First-principles data

DFT-PBE run on CdSc2Te4 (I-4), -4.5% uniaxial deformation along [001] finished: calculated E_gap = 1.39 eV
GW (G0W0@PBEsol) run on In2GaAlN4 (P3m1), +1% biaxial strain in the (0001) plane finished: calculated E_gap = 1.15 eV
AM05 run on Tl2Na3Ag3Se4 (Cm) finished: calculated E_gap = 1.10 eV
PBE0@PBE run on ordered Al0.25Ga0.75N (Cm), +3% [001]/[010] shear strain finished: calculated E_gap = 4.50 eV; vs experimental value: Al0.25Ga0.75N (alloy, amorphous): optical gap = 4.1 eV (film, from transmission cutoff near 300 nm, UV-visible transmission)
DFT-PBE run on HfSnO4 (Cmmm) finished: calculated E_gap = 1.94 eV
HSE06@PBE run on ordered Mo0.75W0.25S1.25Se0.75 (P3m1), (0001)-plane biaxial strain: -0.8% finished: calculated E_gap = 1.07 eV
GW (G0W0@PBE) run on h-BN (P63/mmc) finished: calculated E_gap = 5.11 eV; vs experimental value: band gap = 5.9 eV (h-BN, approximate)
LAK run on ordered Si0.5Sn0.5 (R-3m) finished: calculated E_gap = 0.00 eV